The coherent twin boundary with (111) as the twin plane in gallium antimonide (space group F-43m) (rotation twin, +3% strain along the plane normal (tension positive), mechanical work at that constant stress taken into account, period 36 Å) was studied in DFT (r2SCAN) (remark: not checked against measurements; a shift away from the gap comes only from the repetition), where its calculated band gap narrowing equals 0.000 eV, its valence band edge relative to the perfect crystal's equals 0.010 eV and its conduction band edge relative to the perfect crystal's equals 0.010 eV.